Calculated properties

- C₇H₇N₃O [P2₁/c, no. 14]: r²SCAN+rVV10 electron density-of-states effective mass 7.8 m₀, effective DOS N_c (T = 300 K) 5.5e+20 per cm³, energy distance from the lowest conduction band to the next 0.00 eV, hole effective mass 4.2 m₀, m*_DOS,h 4.2 m₀, effective valence band density of states (300 K) 2.1e+20 per cm³
- Cs2 O6 Pb1 Te2 [R3̄m, no. 166]: DFT-r2SCAN electron density-of-states effective mass 0.68 m₀, effective DOS N_c (T = 300 K) 1.4e+19 per cm³, energy distance from the lowest conduction band to the next 0.36 eV, hole effective mass 2.7 m₀, m*_DOS,h 8.4 m₀, effective valence band density of states (300 K) 6.1e+20 per cm³
- Na2SrMnI6 [R3]: r²SCAN+U+rVV10 electron density-of-states effective mass 6.7 m₀, effective DOS N_c (T = 300 K) 4.3e+20 per cm³, energy separation to the next conduction band of the same spin 0.01 eV, hole effective mass 7.8 m₀, m*_DOS,h 11 m₀, effective valence band density of states (300 K) 9.2e+20 per cm³
- B2 O4 V1 [C2/c, no. 15]: r²SCAN+U electron density-of-states effective mass 7.6 m₀, effective DOS N_c (T = 300 K) 5.3e+20 per cm³, energy separation to the next conduction band of the same spin 0.00 eV, hole effective mass 7.9 m₀, m*_DOS,h 8.3 m₀, effective valence band density of states (300 K) 6e+20 per cm³
- Cs2 Er2 Pa1 S6 [C2/m, no. 12]: r²SCAN+rVV10 electron density-of-states effective mass 1.4 m₀, effective DOS N_c (T = 300 K) 4.4e+19 per cm³, energy separation to the next conduction band of the same spin 0.09 eV, spin splitting between the conduction band edges 0.10 eV, m*_DOS,h 12 m₀, effective valence band density of states (300 K) 1e+21 per cm³
- K3B6O10Br [R3m]: DFT-r2SCAN electron density-of-states effective mass 0.51 m₀, effective DOS N_c (T = 300 K) 9.1e+18 per cm³, energy distance from the lowest conduction band to the next 1.25 eV, hole effective mass 24 m₀, m*_DOS,h 18 m₀, effective valence band density of states (300 K) 1.9e+21 per cm³
- Ba1 Se3 Te1 [Pnma, no. 62]: r²SCAN+rVV10 electron density-of-states effective mass 0.84 m₀, effective DOS N_c (T = 300 K) 1.9e+19 per cm³, energy distance from the lowest conduction band to the next 0.11 eV, hole effective mass 0.95 m₀, m*_DOS,h 4.1 m₀, effective valence band density of states (300 K) 2.1e+20 per cm³
- In2 Po1 S2 [I4₁md, no. 109]: r²SCAN+rVV10 electron density-of-states effective mass 0.20 m₀, effective DOS N_c (T = 300 K) 2.3e+18 per cm³, energy distance from the lowest conduction band to the next 0.67 eV, hole effective mass 3.3 m₀, m*_DOS,h 7.6 m₀, effective valence band density of states (300 K) 5.3e+20 per cm³
- GdBi2O4Br [P4/mmm]: DFT-r2SCAN electron density-of-states effective mass 0.29 m₀, effective DOS N_c (T = 300 K) 3.9e+18 per cm³, energy separation to the next conduction band of the same spin 2.02 eV, hole effective mass 1.1 m₀, m*_DOS,h 2.0 m₀, effective valence band density of states (300 K) 7.3e+19 per cm³
- langbeinite-type K₂Ca₂(SO₄)₃ [P2₁3, no. 198]: DFT-r2SCAN electron density-of-states effective mass 0.58 m₀, effective DOS N_c (T = 300 K) 1.1e+19 per cm³, energy distance from the lowest conduction band to the next 1.02 eV, hole effective mass 42 m₀, m*_DOS,h 19 m₀, effective valence band density of states (300 K) 2.1e+21 per cm³
- Ce1 H2 Ho1 I4 [P6̄m2, no. 187]: r²SCAN+rVV10 electron density-of-states effective mass 16 m₀, effective DOS N_c (T = 300 K) 1.6e+21 per cm³, energy separation to the next conduction band of the same spin 0.08 eV, spin splitting between the conduction band edges 0.66 eV, hole effective mass 21 m₀, m*_DOS,h 9.9 m₀
- Li2 Mn1 O8 P2 V1 [P2₁/m, no. 11]: r²SCAN+U electron density-of-states effective mass 0.59 m₀, effective DOS N_c (T = 300 K) 1.1e+19 per cm³, energy separation to the next conduction band of the same spin 0.49 eV, hole effective mass 13 m₀, m*_DOS,h 13 m₀, effective valence band density of states (300 K) 1.2e+21 per cm³
- F2 Na9 O20 Si4 U3 [P2/m, no. 10]: r²SCAN+U electron density-of-states effective mass 37 m₀, effective DOS N_c (T = 300 K) 5.6e+21 per cm³, energy separation to the next conduction band of the same spin 0.00 eV, spin splitting between the conduction band edges 0.00 eV, m*_DOS,h 18 m₀, effective valence band density of states (300 K) 1.9e+21 per cm³
- Cs2 Se4 Si1 [C2/m, no. 12]: r²SCAN+rVV10 electron density-of-states effective mass 2.9 m₀, effective DOS N_c (T = 300 K) 1.3e+20 per cm³, energy distance from the lowest conduction band to the next 0.13 eV, hole effective mass 1.2 m₀, m*_DOS,h 3.1 m₀, effective valence band density of states (300 K) 1.4e+20 per cm³
- Ag1 Pa1 Te4 Tl2 [P2/m, no. 10]: r²SCAN+rVV10 electron density-of-states effective mass 6.2 m₀, effective DOS N_c (T = 300 K) 3.9e+20 per cm³, energy distance from the lowest conduction band to the next 0.08 eV, hole effective mass 0.52 m₀, m*_DOS,h 2.0 m₀, effective valence band density of states (300 K) 6.9e+19 per cm³
- Cr1 Mg1 O6 Si2 [C2/c, no. 15]: r²SCAN+U electron density-of-states effective mass 5.2 m₀, effective DOS N_c (T = 300 K) 3e+20 per cm³, energy separation to the next conduction band of the same spin 0.96 eV, m*_DOS,h 24 m₀, effective valence band density of states (300 K) 3e+21 per cm³, splitting between the top valence band and the next same-spin band 0.69 eV
- LaCmO₂Cl₂ [P4mm, no. 99]: DFT-r2SCAN electron density-of-states effective mass 1.1 m₀, effective DOS N_c (T = 300 K) 2.7e+19 per cm³, energy separation to the next conduction band of the same spin 0.09 eV, hole effective mass 5.9 m₀, m*_DOS,h 11 m₀, effective valence band density of states (300 K) 9.3e+20 per cm³
- ordered NaSn₀.₅Si₀.₅S₂ [Pmn2₁, no. 31]: r²SCAN+rVV10 electron density-of-states effective mass 0.58 m₀, effective DOS N_c (T = 300 K) 1.1e+19 per cm³, energy distance from the lowest conduction band to the next 0.77 eV, hole effective mass 0.58 m₀, m*_DOS,h 3.1 m₀, effective valence band density of states (300 K) 1.4e+20 per cm³
- Ca1 Cd2 Sb2 [P3̄m1, no. 164]: r²SCAN+rVV10 electron density-of-states effective mass 0.37 m₀, effective DOS N_c (T = 300 K) 5.6e+18 per cm³, energy distance from the lowest conduction band to the next 0.60 eV, hole effective mass 0.29 m₀, m*_DOS,h 0.56 m₀, effective valence band density of states (300 K) 1.1e+19 per cm³
- Ba1 H1 Mg1 Sb1 [P3m1, no. 156]: r²SCAN+rVV10 electron density-of-states effective mass 1.5 m₀, effective DOS N_c (T = 300 K) 4.6e+19 per cm³, energy distance from the lowest conduction band to the next 1.05 eV, hole effective mass 0.67 m₀, m*_DOS,h 0.69 m₀, effective valence band density of states (300 K) 1.4e+19 per cm³
- O5 Sr2 U1 [P2₁/c, no. 14]: DFT-r2SCAN electron density-of-states effective mass 25 m₀, effective DOS N_c (T = 300 K) 3.1e+21 per cm³, energy distance from the lowest conduction band to the next 0.00 eV, hole effective mass 6.8 m₀, m*_DOS,h 11 m₀, effective valence band density of states (300 K) 9.6e+20 per cm³
- C5H6OS2 [P21/c]: r²SCAN+rVV10 electron density-of-states effective mass 4.8 m₀, effective DOS N_c (T = 300 K) 2.6e+20 per cm³, energy distance from the lowest conduction band to the next 0.00 eV, hole effective mass 12 m₀, m*_DOS,h 11 m₀, effective valence band density of states (300 K) 9.4e+20 per cm³
- Se4 Tl2 Tm1 Y1 [P2/m, no. 10]: r²SCAN+rVV10 electron density-of-states effective mass 1.6 m₀, effective DOS N_c (T = 300 K) 5.2e+19 per cm³, energy distance from the lowest conduction band to the next 0.01 eV, hole effective mass 0.28 m₀, m*_DOS,h 0.31 m₀, effective valence band density of states (300 K) 4.4e+18 per cm³
- Cs3 O2 Pd1 [Pnnm, no. 58]: r²SCAN+rVV10 electron density-of-states effective mass 6.9 m₀, effective DOS N_c (T = 300 K) 4.6e+20 per cm³, energy separation to the next conduction band of the same spin 0.00 eV, hole effective mass 6.5 m₀, m*_DOS,h 8.4 m₀, effective valence band density of states (300 K) 6.1e+20 per cm³